Calculations on an O atom (bonded to 2 In and 2 Zn at 2.08 to 2.20 Å) in amorphous oxide of In and Zn in the atomic ratio 1:2 (quenched sample no. 6, free of defects) with r²SCAN (remark: such values missed their lab check; a learned potential made the glass) yield a quadrupole coupling C_Q of ¹⁷O of -2.76 MHz and a field-gradient asymmetry η of 0.29.